1. orthorhombic Co4Ge2Si2Zr3 (space group Immm): PBEsol DOS within ~0.4 eV of EF 0.689 states/eV per atom
2. trigonal C3In2N3Zr8 (space group P-3m1), W_Zr (next to 6 C), 1-in-24 replacement: r2SCAN+SOC DOS within ~0.4 eV of EF 0.284 states/eV per atom
3. modified-fluorite ruthenium dioxide: LDA DOS within ~0.4 eV of EF 0.549 states/eV per atom
4. rhombohedral C3OSc8Se4 (space group R-3m), H_i[0], cell size N_atoms = 32: r2SCAN DOS within ~0.4 eV of EF 0.300 states/eV per atom
5. rhombohedral Ti2S3 (titanium(III) sulfide) (space group R-3), Sb_S, 1-in-18 replacement: r2SCAN DOS within ~0.4 eV of EF 0.601 states/eV per atom
6. rock salt scandium monoselenide (space group Fm-3m), Cl_Se, 1-in-16 replacement: r2SCAN+SOC DOS within ~0.4 eV of EF 0.633 states/eV per atom
7. Pu2AsP (space group P4/mmm): BEEF-vdW DOS within ~0.4 eV of EF 2.663 states/eV per atom, electron spin polarization in an energy window around EF 98.74 %, maximum local spin moment 5.013 μ_B, formation energy referenced to the Fm-3m phases of PuAs and PuP 15.85 meV per atom
8. Ti3TaC2 (space group P63/mmc), F substituting for C, 1 in 16: PBEsol DOS within ~0.4 eV of EF 0.630 states/eV per atom
9. rock-salt InN (space group Fm-3m), Se substituting for In, 1 in 16: PBEsol DOS within ~0.4 eV of EF 0.094 states/eV per atom
10. Pd7AlGe2 (space group I4/mmm): PBEsol DOS within ~0.4 eV of EF 0.298 states/eV per atom
11. tetragonal MoNbW6 (space group P4/mmm), Ta_Nb, 1-in-4 replacement: vdW-DF2 DOS within ~0.4 eV of EF 0.447 states/eV per atom
12. monoclinic LaPd (space group P2_1/m): HSEsol DOS within ~0.4 eV of EF 0.606 states/eV per atom
13. rhombohedral Ca2RuZn3 (space group R-3m), Zr_Ca, 1-in-8 replacement: PBEsol DOS within ~0.4 eV of EF 0.539 states/eV per atom
14. orthorhombic AlLaPd4 (space group Cmmm), V_La[0], cell size N_atoms = 36: TM DOS within ~0.4 eV of EF 0.383 states/eV per atom
15. monoclinic GeLa3N (space group C2/m), H_i[0], cell size N_atoms = 30: r2SCAN+SOC DOS within ~0.4 eV of EF 0.650 states/eV per atom
16. rhombohedral Au3Sc4Sn (space group R-3m), Al_Sn, 1-in-4 replacement: HSEsol DOS within ~0.4 eV of EF 0.483 states/eV per atom